| Compound | System | Method | Remark | Result |
|---|---|---|---|---|
| Zn solute atom at the [11̄0]-axis Σ3 symmetric tilt CSL boundary on the (112) plane of bcc Mo | one impurity atom per 0.73 nm² | DFT-r2SCAN | only its sign was checked against measurements | Rice-Wang change in the work of separation per solute atom (negative if embrittling) (solute at its most stable site on either fracture surface) -1.00 eV; change in the work of separation per area (solute at its most stable site on either fracture surface) -0.22 J/m² |
| Zn at the Cu(111)/TiN(111) coincidence interface with N-terminated TiN | one solute per 0.66 nm² of interface, lattice-matched at 4:3 surface cells with a 30° twist, mismatch strain of -2.4% and -2.4% taken up by TiN | RPBE | the same calculation in r2SCAN missed its lab check; an idealized interface, with no sites tried inside the TiN | Rice-Wang change in the work of separation per solute atom (negative if embrittling) (solute on the TiN fracture surface) -0.07 eV |
| hydrogen at the coincidence-lattice interface of molybdenum (110) with the tantalum-terminated (0001) face of WC-type TaN | one solute per 1.05 nm² of interface, lattice-matched at 15:14 surface cells with a 0.4° twist, mismatch strain of 1.4% and -0.7% taken up by TaN | DFT-r2SCAN | this method missed its lab check; an idealized interface, with no sites tried inside the TaN; the host has moments that may be an artifact | Rice-Wang change in the work of separation per solute atom (negative if embrittling) (solute on the TaN fracture surface) -1.25 eV; change in the work of separation per area (solute on the TaN fracture surface) -0.19 J/m² |
| Cu(Co) Σ11 (113)/[11̄0] symmetric tilt grain boundary, fcc Cu host with Co at the boundary | one impurity atom per 0.85 nm² | DFT-r2SCAN | only its sign was checked against measurements | Rice-Wang change in the work of separation per solute atom (negative if embrittling) (solute at its most stable site on either fracture surface) 0.00 eV; change in the work of separation per area (solute at its most stable site on either fracture surface) 0.00 J/m² |
| fluorine at the coherent heterophase boundary joining the (111) plane of iridium to the (0001) plane of ruthenium | one impurity atom per 0.77 nm², near-coincidence match of 1:1 surface cells, in-plane rotation 0°, misfit accommodated by straining the ruthenium 0.5% and 0.5% | DFT-r2SCAN | this method missed its lab check; an idealized interface, with no sites tried inside the Ru; the conductor would break within itself first | Rice-Wang change in the work of separation per solute atom (negative if embrittling) (solute on the Ru fracture surface) -4.60 eV; change in the work of separation per area (solute on the Ru fracture surface) -0.96 J/m² |
| Cu(111)/Si-terminated 3C-SiC(111) coincidence interface containing H | one solute per 0.72 nm² of interface, lattice-matched at 13:9 surface cells with a 13.9° twist, mismatch strain of -1.4% and -1.4% taken up by SiC | DFT-r2SCAN | this method missed its lab check; an idealized interface, with no sites tried inside the SiC; the conductor would break within itself first; includes a transfer of charge that parted faces wouldn't have | Rice-Wang change in the work of separation per solute atom (negative if embrittling) (solute on the SiC fracture surface) -1.82 eV; change in the work of separation per area (solute on the SiC fracture surface) -0.41 J/m² |
| W at the (10-11)[1-210] symmetric tilt grain boundary in hcp Ru | one solute atom per 0.66 nm² | RPBE | only its sign in r2SCAN was checked against measurements | Rice-Wang change in the work of separation per solute atom (negative if embrittling) (solute left where the cleavage finds it) 0.52 eV |
| substitutional Si on the Sc site at the Σ5 (210)[001] symmetric tilt grain boundary in L1₂-ordered Al₃Sc | one impurity atom per 1.12 nm² | DFT-PBEsol | not checked against measurements | Rice-Wang change in the work of separation per solute atom (negative if embrittling) (solute at its most stable site on either fracture surface) -0.29 eV |
| O_i at the Σ3 (111)[11̄0] STGB in CsCl-type RuAl | one impurity atom per 0.62 nm² | DFT-r2SCAN | not checked against measurements; the fracture surfaces are metastable | Rice-Wang change in the work of separation per solute atom (negative if embrittling) (solute at its most stable site on either fracture surface) -1.33 eV; change in the work of separation per area (solute at its most stable site on either fracture surface) -0.35 J/m²; free-surface segregation energy from an interstitial site in bulk RuAl (negative if bound) (solute at its most stable site on either fracture surface) -1.95 eV |
| S substituting for Al at the (211) twin boundary in θ-CuAl2 | one solute atom per 0.74 nm² | DFT-r2SCAN | not checked against measurements | Rice-Wang change in the work of separation per solute atom (negative if embrittling) (solute left where the cleavage finds it) -1.11 eV; change in the work of separation per area (solute left where the cleavage finds it) -0.24 J/m²; free-surface segregation energy from a substitutional site in bulk CuAl2 (negative if bound) (solute left where the cleavage finds it) -1.48 eV |
| Ti at the Mo(110)/TiN(001) coincidence interface | one solute per 0.84 nm² of interface, lattice-matched at 12:10 surface cells with a 26.2° twist, mismatch strain of -1.9% and -4.1% taken up by TiN | RPBE | the same calculation in r2SCAN missed its lab check; an idealized interface, with no sites tried inside the TiN; the fracture surfaces are metastable | Rice-Wang change in the work of separation per solute atom (negative if embrittling) (solute on the TiN fracture surface) 3.54 eV |
| Cl substituting for Co at the coincidence interface of Si-terminated CoSi2(111) with two sheets of graphene | one solute atom per 1.10 nm², matched at 3:7 surface cells, rotated by 10.9°, graphene strained by 0.1% and 0.1% | RPBE+D4 | the same calculation in r2SCAN missed its lab check; an idealized interface, with no sites tried inside the graphene | Rice-Wang change in the work of separation per solute atom (negative if embrittling) (solute on the CoSi2 fracture surface) -0.64 eV |
| Pd at the Cu/β-Si₃N₄ coincidence phase boundary, (111) plane of Cu against (0001) plane of β-Si₃N₄ | one solute per 0.50 nm² of interface, lattice-matched at 9:1 surface cells with a 0° twist, mismatch strain of -0.3% and -0.3% taken up by Si₃N₄ | DFT-r2SCAN | this method missed its lab check; an idealized interface, with no sites tried inside the Si3N4; the conductor would break within itself first; the fracture surfaces are metastable | Rice-Wang change in the work of separation per solute atom (negative if embrittling) (solute on the Cu fracture surface) -0.01 eV; change in the work of separation per area (solute on the Cu fracture surface) 0.00 J/m² |
| Al segregated at the Σ3 (112)[11̄0] symmetric tilt grain boundary in fcc Ir | one impurity atom per 0.72 nm² | DFT-PBEsol | only its sign in r2SCAN was checked against measurements | Rice-Wang change in the work of separation per solute atom (negative if embrittling) (solute at its most stable site on either fracture surface) -0.67 eV |
| Rh-substituting Mn at the [001] symmetric tilt Σ5 (310) grain boundary in CsCl-type RhAl | one impurity atom per 0.84 nm² | DFT-r2SCAN | not checked against measurements | Rice-Wang change in the work of separation per solute atom (negative if embrittling) (solute at its most stable site on either fracture surface) -1.35 eV; change in the work of separation per area (solute at its most stable site on either fracture surface) -0.26 J/m²; free-surface segregation energy from a substitutional site in bulk RhAl (negative if bound) (solute at its most stable site on either fracture surface) -2.15 eV |
| B at the coincidence interface of Ru(0001) with Ta-terminated WC-type TaN(0001) | one solute atom per 1.01 nm², matched at 16:13 surface cells, rotated by 13.9°, TaN strained by 2.2% and 2.2% | DFT-r2SCAN | this method missed its lab check; an idealized interface, with no sites tried inside the TaN; the host has moments that may be an artifact; the conductor would break within itself first | Rice-Wang change in the work of separation per solute atom (negative if embrittling) (solute on the Ru fracture surface) 0.52 eV; change in the work of separation per area (solute on the Ru fracture surface) 0.08 J/m² |